| formula | case | method | remark | result |
|---|---|---|---|---|
| aqueous cleavage of the Si-Si bond of SiH(NH2)2-SiH3 (a cluster model of silicon-rich nitride) by HF2⁻ | 3 additional explicit water molecules, 1 M etchant, associative mechanism | ωB97M-V/SMD//B3LYP-D4 | this method missed its lab check; in ωB97M-V/SMD it lies below a neighboring minimum, so is no barrier from that side | G(TS1) − G(separated reactants) for Si–F formation at 25 °C 31.5 kJ mol⁻¹ |
| B-O bond-breaking reaction in wet etching of borosilicate glass (modeled as a BF2-OSi(OH)3 cluster) by aqueous OH⁻ | 3 additional explicit water molecules, 1 M etchant, associative mechanism | DLPNO-CCSD(T)/CBS//B3LYP-D4 plus ωB97M-V/SMD solvation | this method missed its lab check; no saddle was found, so a constrained structure stands in for it | free energy of activation from the separated reactants to the first transition state at 25 °C (B–O bond formation with 2 hydrogen transfers) -20.5 kJ mol⁻¹; ΔG‡(TS2) with respect to the separated reactants for B–O bond scission at 25 °C -17.2 kJ mol⁻¹ |
| the aqueous cleavage of the Ge-O bond of GeF3-OSiH3 (a cluster model of SiGe's oxide) by H3PO4 | 3 further explicit waters, etchant at 1 mol/L, associative path | PBE0-D3(BJ)/SMD//B3LYP-D4 | this method missed its lab check; no saddle was found, so a constrained structure stands in for it | relative Gibbs energy of TS1 (Ge-O bond forming and H transfer, 25 °C, separated reactants taken as zero) 32.2 kJ mol⁻¹ |
| OH⁻-induced Ge–Ge cleavage of GeH2(GeH3)-GeH3 in water (cluster model for Ge) | adduct-free direct pathway, 1 M etchant, 3 added explicit waters | ωB97M-V/C-PCM//B3LYP-D4 | this method missed its lab check; the vibrations don't confirm a saddle | ΔG‡ relative to separated reactants at 25 °C (TS1: Ge–O forming, Ge–Ge breaking, H transfer) 80.9 kJ mol⁻¹ |